Computed values

Formula & Symmetry & Case & Functional & Surface energy [J/m2] \\
\hline
ZrTi2S & P42/n & (121) surface & DFT (r2SCAN) & 1.62 \\
Mn3Co4Ge6 & Cmm2 & (110) surface & DFT (r2SCAN) & 1.28 \\
orthorhombic Ac4GeTe3 & Cmmm & (201) surface & DFT (r2SCAN) & 0.50 \\
Ti5AgSn3 & P63/mcm & (0001) surface & r²SCAN+rVV10 & 1.65 \\
triclinic Ni7PdSi8 & P-1 & (10-1) surface, non-spin-polarized & DFT (r2SCAN) & 1.82 \\
tetragonal Ca5Si3 & I4/mcm & (103) surface & DFT (r2SCAN) & 0.93 \\
orthorhombic CrUO4 & Pbcn & (102) surface & DFT (r2SCAN) & 1.49 \\
monoclinic Ti8CN2 & C2/m & (010) surface & DFT (r2SCAN) & 2.31 \\
monoclinic LaSbS3 & P21/c & (100) surface & DFT (r2SCAN) & 0.06 \\
Rb3NbTe2Se2 & Fmm2 & (010) surface & r²SCAN+rVV10 & 0.27 \\
triclinic Ca32Ti7MoN32 & P1 & (011) surface & DFT-PBEsol & 0.96 \\
monoclinic Ag3BiTe4 & C2/m & (100) surface & r²SCAN+rVV10 & 0.43 \\